With mBEEF, we obtain for tetragonal Ba2Mg4InGa3 (space group P-4m2) a DOS within ~0.4 eV of EF of 0.607 states/eV per atom.

With r²SCAN+SOC, we obtain for monoclinic Sr3Pt7Au2 (space group C2/m) a DOS within ~0.4 eV of EF of 0.504 states/eV per atom.